Ca4 N4 Zr1 (space group #215) by r2SCANh => calculated Eg^dir 2.48 eV, calculated energy gap including spin-orbit interaction 2.47 eV, volumetric mass density 3.31 g/cm3, formation energy with respect to competing phases 597 meV atom⁻¹
C1 F1 (space group #186) by r2SCAN+rVV10 => formation enthalpy -0.96 eV atom⁻¹
As1 Cu1 (space group #194) by r²SCAN => bulk elastic modulus 113 GPa
Al3 As5 O12 (space group #146), (10-10) facet by r²SCAN => surface energy γ 0.44 J/m²